MgAs₂Te₂Se₂ [R3̄m, #166] by vdW-DF-cx -> formation energy per atom -0.40 eV per atom
Dy₆MgSc₂HfS₁₄ [Pm, #6] by r2SCAN+rVV10 -> formation energy per atom -2.25 eV per atom
La₃Pd₃Se₄ [I4̄3d, #220] by DFT (r2SCAN) -> formation energy per atom -1.47 eV per atom
GeSe₂ [P3̄m1, #164] by optB86b-vdW -> formation energy per atom -0.14 eV per atom [lab value: GeSe2 (phase not stated): formation enthalpy = -93.2 kJ/mol (single crystal, 298.15 K, mean of two discrepant calorimetric methods, uncertainty 12 kJ/mol, fluorine combustion)]
SnO [P4̄3n, #218] by r2SCAN+rVV10 -> formation energy per atom -1.35 eV per atom [lab value: SnO (P4/nmm): formation enthalpy = -280.7 kJ/mol (298 K)]
TiIr3O8 [Immm] by DFT (r2SCAN) -> formation energy per atom -1.50 eV per atom
In₂Ti₂O₇ [Fd3̄m, #227] by r2SCANh -> formation energy per atom -2.57 eV per atom
EuTa₂WS₆ [Amm2, #38] by DFT (r2SCAN) -> formation energy per atom -1.42 eV per atom
CoAl₄Ge [I4/mcm, #140] by DFT (PBEsol) -> formation energy per atom -0.20 eV per atom
NiB₄O₇ [F4̄3m, #216] by r2SCAN+U -> formation energy per atom -2.29 eV per atom
KCdWTe2Cl3 [P3] by r2SCAN+rVV10 -> formation energy per atom -1.10 eV per atom
Ga₇GeO₁₂ [R3̄, #148] by DFT (r2SCAN) -> formation energy per atom -1.86 eV per atom